First-principles data

| Formula | Space group | Case | Method | Remark | Result |
|---|---|---|---|---|---|
| amorphous oxide of Ga and Zn in the atomic ratio 1:1 | - | O atom (bonded to 1 Ga and 3 Zn; to 1 Ga and 2 Zn without the defect; 3.02 Å from the defect) at an O vacancy holding two H (charge 0; as two H on metals; the missing O was bonded to 2 Ga and 1 Zn; nearest metals Ga at 1.7 Å, Ga at 2.9 Å, Ga at 3.1 Å, Zn at 3.6 Å and Ga at 3.7 Å) | HSE06 on r2SCAN geometries | such values missed their lab check; a learned potential made the glass; includes a lasting rearrangement of the glass | oxygen-17 quadrupolar coupling C_Q 3.22 MHz |
| pristine GaN(101̄0) | - | N atom (bonded to 3 H, and to Ga of the surface; donating an H bond to N) of intact adsorbed NH3, coverage = 1.01/nm2 | PBEsol ΔSCF on r2SCAN+rVV10 geometries | not checked against measurements | N 1s binding energy shift relative to N bonded to 3 H in gas-phase NH₃ 0.12 eV |
| Ti₂AlN | No. 194 | La diffusing by the vacancy mechanism, substitutional on the Al site, paired with V_Al | r2SCAN meta-GGA | - | lanthanum Bader net charge in the minimum-energy state 0.17 e; μ(La) in the lowest-energy state 0 Bohr magnetons; ΔV_rel (ground state) 10.9 Å3; shortest La-Ti distance in the lowest-energy state 2.55 Å; shortest La-Al distance in the lowest-energy state 2.97 Å |
| amorphous oxide of In and Zn in the atomic ratio 2:1 | - | O atom (bonded to 1 In and 3 Zn at 1.94 to 2.24 Å), pristine, quenched model 4 | r2SCAN with semicore states | such values missed their lab check; a learned potential made the glass; the sign means little, as η is near 1 | oxygen-17 quadrupolar coupling C_Q -2.29 MHz |
| HCl attack on an Al(OH)₂(H₂O)-PH₂ cluster representing AlP with Al–P bond rupture in aqueous medium | - | etchant conc. 1 M, its parts pre-associated, 3 added explicit waters, alternate to the lowest path located, metal takes up the entering group first | LC-ωPBE-D3(BJ)/SMD//B3LYP-D4 | this method missed its lab check; the metal has fewer neighbors than in many solids, so may react far more easily than its film; the metal may hold too few waters; ωB97M-V's barriers on metals are below measured ones | effective activation Gibbs energy at 25 °C (maximum rise above the lowest preceding minimum, reactants included) 43.4 kJ mol⁻¹ |
| (101)-oriented alpha-cristobalite SiO₂ with a silanol number of 4.9 OH/nm2 (all single silanols) | - | reaction O-H* + ZnMe2 → O-ZnMe* + CH4 (first ligand exchange), cell area 1.63 nm² | transition-state theory on rev-vdW-DF2//r2SCAN+rVV10 | r2SCAN+rVV10 missed its lab check on barriers | log10(r/s⁻¹) per free site from the gas at 1 Torr and 100 °C -1.3; log10(r/s⁻¹) per free site from the gas at 1 Torr and 200 °C -0.8; log10(r/s⁻¹) per free site from the gas at 1 Torr and 300 °C -0.5; log10(r/s⁻¹) per free site from the gas at 1 Torr and 400 °C -0.2; lg(k/s⁻¹) for passage over the barrier from the adsorbed state at 100 °C 5.5; lg(k/s⁻¹) for passage over the barrier from the adsorbed state at 200 °C 7.0 |
| Cl-substituted a-HfO₂ that started with 6.7 OH per nm², with 3.3 Cl per nm² replacing OH | - | recoil ejection of Hf from the surface, kick along the outward normal to the Hf atom, which has 5 Hf-O and 2 Hf-Cl bonds to the surface and lies 3.39 Å below the highest atom, 1.19 nm² cell at 0 K, one trajectory after a recoil of 15.57 eV, the departing fragment being the kicked atoms with any ligands that hung on them, less any that have broken away | r2SCAN molecular dynamics | may be off, as the trajectory didn't conserve energy well; a learned potential made the glass | rise of the departing fragment at 13.3 fs 0.53 Å; rise of the departing fragment at 28.3 fs 1.04 Å; rise of the departing fragment at 44.8 fs 1.50 Å; rise of the departing fragment at 67.3 fs 2.00 Å; rise of the departing fragment at 95.8 fs 2.52 Å; rise of the departing fragment at 128.5 fs 3.01 Å |
| amorphous Ga2O3 | - | O atom (bonded to 3 Ga; 3.75 Å from the defect) at an O vacancy holding two H (charge +2; as one H on metal and a hydroxyl; the missing O was bonded to 3 Ga; nearest metals Ga at 1.7 Å, Ga at 2.1 Å, Ga at 2.9 Å, Ga at 3.3 Å and Ga at 3.4 Å) | r2SCAN meta-GGA | such values missed their lab check; a learned potential made the glass | oxygen-17 quadrupolar coupling C_Q 6.15 MHz; asymmetry parameter of the nuclear quadrupole interaction 0.68 |
| homogeneous gas-phase protolytic reaction between Al(CH₃)₃ and HBr producing Al(CH₃)₂Br and CH₄ | - | - | transition-state theory with Eckart tunneling on CCSD(T)//ωB97X-D3(BJ) | the same calculation in ωB97M-V missed its lab check on rates; overstated, as the saddle lies below the reactants; its basis overbinds saddles with such heavy atoms, so the barrier is probably too low | log10 of the high-pressure-limit rate constant (cm³ molecule⁻¹ s⁻¹) at 100 °C -13.6; log10 of the high-pressure-limit rate constant (cm³ molecule⁻¹ s⁻¹) at 200 °C -13.4; log10 of the high-pressure-limit rate constant (cm³ molecule⁻¹ s⁻¹) at 300 °C -13.3; log10 of the high-pressure-limit rate constant (cm³ molecule⁻¹ s⁻¹) at 400 °C -13.1 |
| product complex of the gas-phase protolysis Nb((CH3)3CN)(N(CH3)2)3 + HI → Nb((CH3)3CN)(N(CH3)2)2I + HN(CH3)2 | - | spin singlet | ωB97X-D3(BJ) | - | Nb–N distance (bond broken in the reaction) 2.40 Å; Mayer bond order for the niobium–nitrogen bond that undergoes cleavage in the reaction 0.35; H–I distance (bond broken in the reaction) 2.80 Å; Mayer bond order for the hydrogen–iodine bond that undergoes cleavage in the reaction 0.03; distance between the Nb and I atoms that become bonded in the reaction 2.82 Å; bond order (Mayer) of the Nb–I bond formed on going from reactants to products 0.86 |
| Si substituting for C near the SiO₂/4H-SiC interfaces on the (0001) and (000-1) faces, model 3 | - | SiC side of interface 1 between Si-face 4H-SiC(0001) and SiO₂, depth 3.8 Å, site with bonds to 4 Si | HSE06 hybrid DFT | one site in one model; one charge is only metastable; this method missed its lab check | position of the +2/+1 charge transition level relative to the valence-band maximum of 4H-SiC -0.33 eV; E_CBM − ε(+2/+1) in 4H-SiC 3.47 eV; Fermi level above the amorphous SiO₂ VBM at which charge states +2 and +1 have equal formation energy 2.14 eV; Ec − E(+2/+1), amorphous SiO₂ 5.34 eV |
| RuSi (ruthenium monosilicide) | No. 221 | Li diffusing by the vacancy mechanism, Ru-site species + V_Ru pair, chemical-potential range cut off by elemental precipitation or spontaneous vacancies, stability against other compounds not imposed | PBEsol on r2SCAN geometries | the same calculation in r2SCAN missed its lab check; an upper bound; sensitive to the numerical settings; diffusion in real samples may be far faster | Q with thermal equilibrium vacancies (Ru-rich limit) 5.24 eV; Q with thermal equilibrium vacancies (Si-rich limit) 4.32 eV |
| underdense amorphous InGaZnO₄ of density 4.75 g/cm³ | - | O atom (neighbours In at 2.05 Å (which has 3 O), In at 2.06 Å (5 O), In at 2.09 Å (4 O); 4.13 Å from the defect) at an O vacancy (charge +1; the missing O was bonded to 2 In and 1 Zn; nearest metals In at 2.1 Å, Zn at 2.4 Å, Zn at 2.8 Å, Zn at 3.7 Å and Ga at 4.0 Å) | LAK on r2SCAN geometries | a learned potential made the glass; this form is never the stable one in HSE06 | s-channel spin population in the atom's projector augmented-wave sphere 0.006 electrons; p component of the local spin magnetization in the PAW sphere 0.062 electrons |
| bare Ir(111) surface | - | band of the skeletal bend at Si bonded to three F and Ir (the lower in wavenumber of 2 such; 2 modes per cell) at the reacting site before the step F* + SiF3* → SiF4 (earlier: SiF4 dissociates at its bond to F), 1.0 nm² surface cell | r2SCAN+rVV10 | such values missed their lab check in r2SCAN+rVV10 | harmonic wavenumber of the lowest mode in the band 309 cm^-1; position of the band's highest-lying mode in the harmonic approximation 318 cm^-1 |
| 4H-carborundum | - | F interstitial paired with a substitutional Ti impurity at the Si site, 4H polytype, charge 0, spin 1/2, on the quasi-cubic site of Si, about Cs symmetry, nucleus: C with 4 Si at 1.88 to 1.90 Å, 5.05 Å from the atom with the most spin | HSE06 hybrid DFT | this charge is never the stable one | principal ¹³C hyperfine coupling constant of smallest magnitude 10.6 MHz; ¹³C hyperfine tensor eigenvalue with the second-largest absolute value 10.7 MHz; largest-magnitude principal component of the carbon-13 HFC tensor 13.2 MHz; core-polarization contribution to the ¹³C isotropic hyperfine coupling constant -0.62 MHz |
| CuCl(110) | - | reaction Cu(hfac)* → Cu vacancy + Cu(hfac)(g) at a top Cu atom (originally bonded to 3 Cl), 1.60 nm² supercell | ωB97M-V//r2SCAN+rVV10 | not checked against measurements; the whole slab distorted, so it may not be the real surface | energy to desorb the etch product 2.01 eV |